Simulation summary

HSE gives SrNiPdO4 (space group Imma) a theoretical band gap of 1.68 eV.

r²SCAN predicts that SnAg (space group P2$_{1}$/m, no. 11) has a theoretical band gap of 0.00 eV.

HSE gives Ba(OH)I·4H$_{2}$O (space group P$\bar{1}$, no. 2) a theoretical band gap of 4.82 eV.

HSE gives Ba$_{6}$P$_{2}$NSe (space group P2$_{1}$/c, no. 14) a theoretical band gap of 0.00 eV.

HSE gives In$_{4}$Bi$_{2}$S$_{9}$ (space group P2$_{1}$/m, no. 11) a theoretical band gap of 2.47 eV.

HSE predicts that Sr3MnBr8 (space group C222) has a theoretical band gap of 4.94 eV.

HSE gives Cs$_{4}$GeS$_{4}$ (space group P4$_{2}$/nmc, no. 137) a theoretical band gap of 3.65 eV.

r²SCAN predicts that Mo$_{14}$NbSc (space group Cmmm, no. 65) has a theoretical band gap of 0.00 eV.

HSE gives GaInCa$_{2}$N$_{2}$ (space group P4mm, no. 99) a theoretical band gap of 0.00 eV.

HSE predicts that Tb$_{3}$CeNa$_{4}$S$_{8}$ (space group R$\bar{3}$m, no. 166) (remark: 4f levels left out) has a theoretical band gap of 2.77 eV.

r²SCAN+rVV10 gives C$_{4}$H$_{2}$CoN$_{2}$O$_{5}$S (space group P2$_{1}$, no. 4) a theoretical band gap of 1.62 eV.

HSE predicts that Ce$_{2}$SiO$_{4}$Se (space group Pbcm, no. 57) has a theoretical band gap of 3.45 eV.

HSE gives ZrGdF$_{7}$ (space group P2$_{1}$, no. 4) a theoretical band gap of 8.45 eV.

HSE predicts that MgAg$_{2}$Cl$_{6}$ (space group P2$_{1}$/c, no. 14) has a theoretical band gap of 1.38 eV.

HSE predicts that PdRhF6 (space group R-3) has a theoretical band gap of 1.48 eV.

HSE gives NbAlBr$_{8}$ (space group Cmcm, no. 63) a theoretical band gap of 2.43 eV.

HSE predicts that SnNa$_{2}$GeO$_{4}$ (space group Pmn2$_{1}$, no. 31) has a theoretical band gap of 3.83 eV.

HSE gives TiCoRbSe$_{3}$ (space group P2$_{1}$/m, no. 11) a theoretical band gap of 0.84 eV.

r²SCAN gives MgZrAg2 (space group P4/mmm) a theoretical band gap of 0.00 eV.

HSE predicts that cotunnite-type SrH$_{2}$ (space group Pnma, no. 62) has a theoretical band gap of 4.16 eV.

HSE gives FeNiY$_{2}$O$_{6}$ (space group P2$_{1}$/c, no. 14) a theoretical band gap of 0.00 eV.

r²SCAN gives CuPdIrS4 (space group Imma) a theoretical band gap of 0.00 eV.

HSE gives FeLi$_{4}$H$_{6}$ (space group R$\bar{3}$c, no. 167) a theoretical band gap of 3.87 eV.

r²SCAN predicts that AgPS$_{3}$ (space group C2/m, no. 12) has a theoretical band gap of 1.57 eV.

HSE predicts that NpIn$_{2}$TlI$_{6}$ (space group R3, no. 146) has a theoretical band gap of 2.88 eV.

HSE predicts that NH$_{4}$LiBeF$_{4}$ (space group Pna2$_{1}$, no. 33) has a theoretical band gap of 9.10 eV.

HSE gives Cs$_{6}$Br$_{3}$ClF$_{2}$ (space group C2/m, no. 12) a theoretical band gap of 5.60 eV.

r²SCAN+rVV10 gives NpRa$_{2}$S$_{6}$ (space group P4$_{2}$/nmc, no. 137) a theoretical band gap of 0.85 eV.

r²SCAN gives Rh$_{4}$Ni$_{2}$Hf$_{2}$C (space group I4/mmm, no. 139) a theoretical band gap of 0.00 eV.

HSE gives TiNpMnO$_{6}$ (space group P$\bar{3}$1c, no. 163) a theoretical band gap of 2.64 eV.

HSE predicts that LiBr·2H$_{2}$O (space group P2$_{1}$/c, no. 14) has a theoretical band gap of 5.74 eV.

HSE gives Nb$_{4}$P$_{2}$S$_{21}$ (space group C2, no. 5) a theoretical band gap of 2.17 eV.